DFT results

formula, symmetry, method, remark, result
NaCuTeSe₃, P2₁/m, r²SCAN+rVV10, -, "selenium 4p band centre (filled states only, Fermi level at zero) -3.41 eV"
Pd₉AuIn₂, P4/mmm, DFT (r2SCAN), -, "number of electrons in occupied 5p states per In atom 1.9; indium 5p band centre (filled states only, Fermi level at zero) -3.69 eV"
Rh₄Ga₃Ge, P4/mmm, DFT (r2SCAN), -, avg. Bader vol. (Rh) 16.0 Å3; avg. Bader vol. (Ga) 11.0 Å3; avg. Bader vol. (Ge) 12.4 Å3
Sc2Al2Ge2C, I4/mmm, DFT (r2SCAN), -, plasma frequency 2.65 eV; Fermi-surface rms average of vF 6.37 ×10⁵ m/s; ρλ 47.0 ×10⁻¹⁶ Ω m²; minimum plasma frequency 2.50 eV; largest principal plasma frequency 2.73 eV; resistivity scaling figure of merit ρλ for the best axis 44.0 ×10⁻¹⁶ Ω m²
Ag₃TeS₄, I-42m, r²SCAN+rVV10, -, minimum Te–S interatomic distance 2.49 angstrom; minimum Ag–S interatomic distance 2.51 angstrom
Y₅ScSb₆, C2/m, r²SCAN+rVV10, -, minimum Sc–Sb interatomic distance 2.99 angstrom; minimum Y–Sb interatomic distance 3.07 angstrom
TiNiIrZn, I-4m2, DFT (r2SCAN), "metallic, and in good metals electrons carry most of the heat", electronic thermal conductivity κe at 300 K estimated using the Wiedemann-Franz law 60 W m⁻¹ K⁻¹; Pugh ratio (K/G) 2.63; vl 5.27 km/s; speed of sound (transverse waves) 2.65 km/s; average acoustic velocity 2.97 km/s; TD 373 K; minimum lattice thermal conductivity κ_min 1.0 W m⁻¹ K⁻¹
Ba₃SrCu₄, P3m1, r²SCAN+rVV10, -, first-neighbor distance r(Cu–Cu) 2.53 angstrom; minimum Sr–Cu interatomic distance 3.17 angstrom; minimum Ba–Cu interatomic distance 3.27 angstrom
Ag2AlBS4, I-4, DFT (r2SCAN), -, r2SCAN Eg w/o SOC 2.56 eV
Ca₅Pd₆Ge₆, Im-3m, DFT (r2SCAN), -, 3d-projected local density of states at the Fermi level per eV per calcium atom 0.22; 4d-projected local density of states at the Fermi level per eV per palladium atom 0.17; 4s-projected local density of states at the Fermi level per eV per germanium atom 0.017; 4p-projected local density of states at the Fermi level per eV per germanium atom 0.35
Cr₄GaC₂S, P-6m2, DFT (r2SCAN), -, "number of electrons in occupied 2p states per C atom 3.4; carbon 2p band centre (filled states only, Fermi level at zero) -4.38 eV; number of electrons in occupied 3p states per S atom 4.6; sulfur 3p band centre (filled states only, Fermi level at zero) -5.22 eV"
Ge₃Ir₂Te₃, R-3, r²SCAN shifted to the HSE06 gap, -, computed E_onset − Eg 0.09 eV; direct-transition absorption onset at α = 10 × 10⁴ cm⁻¹ 2.28 eV; α_dir(589 nm) 4.9 per μm; theoretical maximum power conversion efficiency of a 0.5 μm thick solar cell from direct absorption 29.5 %
CuMnBr4, P2, hybrid DFT (HSE06), -, computed electronic band gap 1.0 eV
Ba₃AlF₉, Pnma, hybrid DFT (HSE06), -, computed electronic band gap 8.9 eV
BaYb2CuO5, Pnma, DFT (r2SCAN), -, Yb-projected spin moment magnitude from a calculation with spin-orbit coupling 0.82 Bohr magnetons; Cu-projected spin moment magnitude from a calculation with spin-orbit coupling 0.60 Bohr magnetons
ZrTi₃Zn₄, P4/mmm, DFT (r2SCAN), -, d ln M/d ln V 9.79; bulk modulus −V(∂P/∂V) 113 GPa
Rb₃BaBi(P₂O₇)₂, P2₁, DFT (r2SCAN), -, VB1–VB2 splitting 0.00 eV
Sm₂(CN₂)₃, C2/m, hybrid DFT (HSE06), 4f levels left out, computed lowest direct bandgap 3.72 eV
C₁₅H₁₆ClN₃O₄, P-1, r²SCAN+rVV10 shifted to the HSE06 gap, -, refractive index n (λ → ∞) 1.76; optical permittivity ε_opt 3.09; index of refraction at 589 nm 1.81; birefringence Δn at long wavelengths 0.246; birefringence Δn at 589 nm 0.290; constringence 19
Ba₅P₂O₂, Fmmm, r²SCAN+rVV10, -, mean Bader charge on barium atoms 1.36 e; mean Bader charge on phosphorus atoms -1.93 e; mean Bader charge on oxygen atoms -1.47 e
Cs3OsO5, Cmcm, r²SCAN shifted to the HSE06 gap, -, "index of refraction for a-polarized light (589 nm) 2.19; n (E ∥ b, λ = 589 nm) 1.89; n (E ∥ c, λ = 589 nm) 1.95"
ScNbRuRh, F-43m, DFT (r2SCAN), -, "number of electrons in occupied 4d states per Rh atom 8.3; rhodium 4d band centre (filled states only, Fermi level at zero) -3.53 eV"
Cs₂Ag₂PaSe₄, C2/m, r²SCAN+rVV10 shifted to the HSE06 gap, -, computed E_onset − Eg 0.39 eV; direct-transition absorption onset at α = 10 × 10⁴ cm⁻¹ 3.76 eV; α_dir(589 nm) 0.41 per μm; theoretical maximum power conversion efficiency of a 0.5 μm thick solar cell from direct absorption 9.3 %
Na₃AmI₆, C2, r²SCAN+rVV10, -, electron DOS effective mass 9.7 m_e; CB effective density of states at 300 K 7.5e+20 per cm³; splitting between the lowest CB and the next like-spin CB 2.73 eV; hole effective mass 4.5 m_e; hole density-of-states effective mass 4.0 m_e; Nv at 300 K 2e+20 per cm³
AgInP₂O₇, P2₁/c, DFT (r2SCAN), -, number of electrons in occupied 3p states per P atom 1.1; occupied P 3p band center relative to the valence band maximum -5.96 eV; number of electrons in occupied 2p states per O atom 5.0; occupied O 2p band center relative to the valence band maximum -3.61 eV
Mg₃Ni₅O₈, R-3m, r²SCAN+U shifted to the HSE06 gap, -, refractive index n (λ → ∞) 1.98; optical permittivity ε_opt 3.92; index of refraction at 589 nm 2.02; birefringence Δn at long wavelengths 0.000; birefringence Δn at 589 nm 0.000; constringence 32
BaTiIrO6, P312, DFT (r2SCAN), -, mean combined spin moment of each Ir atom and the polarization it induces 2.88 Bohr magnetons
RbZnSbBr6, P312, r²SCAN+rVV10, -, avg. Bader vol. (Rb) 29.5 Å3; avg. Bader vol. (Zn) 11.5 Å3; avg. Bader vol. (Sb) 20.5 Å3; avg. Bader vol. (Br) 39.6 Å3
RaNb₂O₆, P2₁/c, DFT (r2SCAN), -, electric field gradient Vzz at Ra 30.5 ×10²¹ V/m²; ηQ(Ra) 0.20; electric field gradient Vzz at Nb -4.57 ×10²¹ V/m²; ηQ(Nb) 0.98; magnitude of the Nb quadrupole coupling constant 35.4 MHz; position of the highest-frequency peak in the niobium NQR spectrum 5.41 MHz
C₆H₄BCl₃N₂Se, C2/m, r²SCAN+rVV10, -, stiffness coefficient c11 24.7 GPa; stiffness coefficient c12 10.4 GPa; stiffness coefficient c13 8.7 GPa; stiffness coefficient c22 15.2 GPa; stiffness coefficient c23 4.1 GPa; stiffness coefficient c33 33.8 GPa
Rh₃ZnAl₂, P4/mmm, DFT (r2SCAN), -, N(EF) 0.21 per eV per atom
Ba₂Pt₆SiAs, R-3m, DFT (r2SCAN), -, electric field gradient Vzz at Ba -6.98 ×10²¹ V/m²; ηQ(Ba) 0.00; magnitude of the Ba quadrupole coupling constant 39.8 MHz; position of the highest-frequency peak in the barium NQR spectrum 19.9 MHz; electric field gradient Vzz at Si -4.09 ×10²¹ V/m²; ηQ(Si) 0.00